Task: estimate the DFT-PBEsol result for cubic Pd3Al (Pm-3m).
Answer: density of states within about 0.2 eV of the Fermi level 0.804 states/eV per atom and mean Fermi velocity 3.524 10⁵ m/s

Q: What does DFT-PBEsol give for AlN (Fm-3m)?
A: The calculated band gap is 4.48 eV.
Experiment gives AlN (hexagonal, P63mc) a band gap of 6.28 eV (0 K).

Q: What does DFT-PBE give for BSc2N3 (P3m1)?
A: The mean electron mass is 1.19 m_e.

Task: estimate the PET-MAD-S 1.6 (machine-learned potential) result for tetragonal ordered Nb0.4Ta0.6 (I4/mmm).
Answer: volume 18.2 Å³/atom

Q: What does DFT-PBEsol give for orthorhombic ordered Ba0.5Ca0.5Ga2O4 (Imm2) (under biaxial strain of -1% in the (001) plane)?
A: The longest distance from Ga to its first shell of neighbours is 1.849 Å and the strain normal to the (001) plane is 0.787 %.

Task: estimate the DFT-PBE result for In2AlGaO6 (R3) (-1% biaxial strain in the (0001) plane).
Answer: static permittivity 14.2

Q: What does DFT (LDA) give for rhombohedral ordered Ga0.75In0.25Sb (R3m)?
A: The volume is 29.3 Å³/atom.

Q: What does PET-OMat-S (machine-learned potential) give for Co3PtNiSi5 (P4mm)?
A: The volume is 11.6 Å³/atom.

Q: What does WC give for cubic NbN (Fm-3m) (under 2.5 GPa pressure) (remark: doubtful)?
A: The density of states within about 0.2 eV of the Fermi level is 0.449 states/eV per atom.

Task: estimate the DFT-PBE result for tetragonal Ba2HfTaO6 (P4/mmm) (uniaxial strain ∥ [001]: -2.4%).
Answer: volume 14.3 Å³/atom

Q: What does DFT-HSE06 give for Cu2ZnSnSe4 (I-42m)?
A: The calculated smallest direct gap is 0.476 eV.
In experiments on Cu2ZnSnSe4 (I-4), the band gap is 1.0 eV (direct).

Task: estimate the DFT-PBEsol result for orthorhombic GeSiC (Imm2) (under biaxial strain of +2% in the (001) plane).
Answer: volume 14.5 Å³/atom

Task: estimate the DFT-r2SCAN result for MoAg (Pmma).
Answer: calculated band gap 0.00 eV

Task: estimate the DFT (LDA) result for rhombohedral Hf2Ta3C5 (R-3m).
Answer: density of states within about 0.2 eV of the Fermi level 0.269 states/eV per atom

Task: estimate the PW91 result for L12 Pt3Zn (Pm-3m) (at the lattice parameters of Pt3Ag) (remark: doubtful).
Answer: mean Fermi velocity 3.669 10⁵ m/s

Task: estimate the DFT-PBE result for Sn2AsI (R-3m) (at 3 GPa).
Answer: density of states within about 0.2 eV of the Fermi level 0.141 states/eV per atom

Task: estimate the EAM (force field) result for hexagonal AgAl (P-6m2) (under biaxial strain of +1.6% in the (0001) plane) (remark: doubtful: it relaxed to a cell whose proportions differ from the given one's by over 8%).
Answer: energy relative to the unstrained cell 5.022 meV/atom and mean in-plane stress, positive in tension 2.804 GPa

Q: What does DFT-r2SCAN give for a 2D form of GeSb2Te4?
A: The mean electron mass is 0.11 m_e.

Task: estimate the DFT-PBEsol result for hexagonal NbSiC2 (P63mc) (remark: without LO-TO splitting).
Answer: top optical phonon 705 cm-1

Q: What does PET-OMAD-S (machine-learned potential) give for trigonal ordered Ga0.5Al0.5Sb (P3m1) (-1.5% biaxial (10-10) strain at constant perpendicular cell length)?
A: The lowest optical phonon at the zone centre (negative if imaginary) is 28.85 cm⁻¹.

Task: estimate the CHGNet 0.3.0+D3(BJ) (machine-learned potential) result for tetragonal CoZnTe2 (P-4m2) (under biaxial strain of +1.5% in the (001) plane).
Answer: volume 24.6 Å³/atom

Q: What does DFT-PBEsol give for tetragonal PtNiGeSi (P4mm)?
A: The volume is 13.6 Å³/atom.

Q: What does DFT-PBE give for norsethite BaMgC2O6 (R-3m) (under biaxial strain of +0.75% in the (10-10) plane) (remark: without LO-TO splitting)?
A: The top optical phonon is 1418 cm-1.

Task: estimate the DFT-PBEsol result for orthorhombic ordered Hf0.25Zr0.25Ti0.5O2 (Pmm2).
Answer: volume 10.3 Å³/atom

Task: estimate the HSE06@PBE result for a 2D form of InS (at the lattice parameters of InSe).
Answer: electron affinity 4.64 eV

Q: What does DFT-PBE give for rock-salt LaTe?
A: The density of states within about 0.2 eV of the Fermi level is 0.735 states/eV per atom and the mean Fermi velocity is 6.078 10⁵ m/s.

Q: What does DFT-HSE06 give for monoclinic VPtSe4 (P2/m)?
A: The largest spin moment on one atom is 1.687 μB.

Task: estimate the DFT-PBE result for rhombohedral ordered Ge0.2Si0.8 (R3m) (under biaxial strain of -1.5% in the (0001) plane).
Answer: calculated smallest direct gap 1.570 eV

Task: estimate the DFT-PBEsol result for alpha-Sn (Fd-3m) (uniaxial strain ∥ [111]: +3%).
Answer: calculated band gap 0.00 eV
In experiments on unstrained Sn (α, Fd-3m), the band gap is 0.0 eV (300 K).

Q: What does SevenNet-0 (machine-learned potential) give for rhombohedral ordered In0.5Al0.5As0.5Sb0.5 (R3m) (remark: without LO-TO splitting)?
A: The top optical phonon is 300 cm-1.

Task: estimate the GFN1-xTB (tight binding) result for monoclinic ordered Ga0.5Al0.5As (Cm) (uniaxial ε_[100] = +1.6%, ε⊥ = 0).
Answer: energy relative to the unstrained cell 1.957 meV/atom and uniaxial stress, positive in tension 1.687 GPa

Task: estimate the DFT-PBEsol result for Mg2CdWTe6 (Pmmn).
Answer: volume 31.6 Å³/atom